First-principles data

At the r2SCAN meta-GGA level, Au on the Rh site (AuRh) in Mg3YRhNi7 (R3m) (1 in every 4 substituted) shows an average DOS within approximately ±0.4 eV of the Fermi level of 0.874 states/eV per atom.
At the DFT (PBEsol) level, Ta6Nb6Pd3Pt (R3) shows an average DOS within approximately ±0.4 eV of the Fermi level of 1.034 states/eV per atom and a mixing energy relative to Ta3Nb3Pt2 and Ta3Nb3Pd2 in the R32 structure of -0.210 meV/atom.
According to r2SCAN meta-GGA, Cl on the S site (ClS) (site 3 of 4) in NbWS2Se2 (Cm) (1 in every 8 substituted) (remark: doubtful: the average over energy may be far from the value at the Fermi level itself, and can even change the other way) has an average DOS within approximately ±0.4 eV of the Fermi level of 0.349 states/eV per atom.
According to r2SCAN meta-GGA, CoCuAl (P2_1/m) has an average DOS within approximately ±0.4 eV of the Fermi level of 0.477 states/eV per atom, a spin polarization around the Fermi energy of -48.66 % and a maximum atom-resolved spin moment of 1.770 μ_B.
According to AM05, Ca2CuO3 (Immm) has an average DOS within approximately ±0.4 eV of the Fermi level of 0.130 states/eV per atom.
At the AM05 level, a neutral Ni-on-Nb antisite in Nb2Ni3Si (R-3m) (24-atom cell) shows an average DOS within approximately ±0.4 eV of the Fermi level of 1.018 states/eV per atom.
At the r2SCAN+SOC level, Mo on the Au site (MoAu) in NiAs-type AuSn (1 in every 16 substituted) shows an average DOS within approximately ±0.4 eV of the Fermi level of 0.433 states/eV per atom.
According to DFT (PBEsol), Ir on the Rh site (IrRh) in EuRhAl4Si2 (P4/mmm) (1 in every 4 substituted) has an average DOS within approximately ±0.4 eV of the Fermi level of 0.545 states/eV per atom, a spin polarization around the Fermi energy of 53.19 %, a M_tot per cell of 27.31 μ_B and a maximum atom-resolved spin moment of 6.737 μ_B.
According to MVS, ordered In0.75Al0.25As (R-3m) has an average DOS within approximately ±0.4 eV of the Fermi level of 0.386 states/eV per atom.
At the r2SCAN+rVV10 level, a neutral missing Zr atom (VZr) in Zr2Fe3Ge (P6_3/mmc) (supercell size: 36 atoms) shows an average DOS within approximately ±0.4 eV of the Fermi level of 0.561 states/eV per atom, a spin polarization around the Fermi energy of -16.21 %, a M_tot per cell of 29.76 μ_B and a maximum atom-resolved spin moment of 2.413 μ_B.
According to rev-vdW-DF2, Sc5SiTe5 (C2/m) has an average DOS within approximately ±0.4 eV of the Fermi level of 0.313 states/eV per atom.
According to HSEsol, a neutral missing Sc atom (VSc) (site 2 of 2) in Sc3Ti2TaN6 (C2/m) (supercell size: 36 atoms) has an average DOS within approximately ±0.4 eV of the Fermi level of 0.223 states/eV per atom.
According to r2SCAN meta-GGA, Ta on the Nb site (TaNb) in NbCoAl (I4mm) (1 in every 9 substituted) has an average DOS within approximately ±0.4 eV of the Fermi level of 0.635 states/eV per atom, a spin polarization around the Fermi energy of -17.22 %, a M_tot per cell of 11.4 μ_B and a maximum atom-resolved spin moment of 1.247 μ_B.
According to PBEsol+D3(BJ), Sb on the Sn site (SbSn) (site 2 of 3) in AuCu5Sn6 (P-3m1) (with 16.7% antimony) has an average DOS within approximately ±0.4 eV of the Fermi level of 0.339 states/eV per atom.
At the DFT (PBEsol) level, Fe14CoNi (I4/mmm) shows an average DOS within approximately ±0.4 eV of the Fermi level of 0.937 states/eV per atom, a spin polarization around the Fermi energy of 5.45 %, a maximum atom-resolved spin moment of 2.413 μ_B, a magnetocrystalline anisotropy per atom (positive favours an easy axis over an easy plane) of -0.016 meV/atom, an E_MCA/V (easy axis positive) of -0.239 MJ/m³ and an element-resolved orbital moment for the most magnetic element of 0.046 μ_B.
According to DFT (PBEsol), Sn on the Ge site (SnGe) in Si7C5Ge2 (Imm2) (1 in every 4 substituted) has an average DOS within approximately ±0.4 eV of the Fermi level of 0.153 states/eV per atom.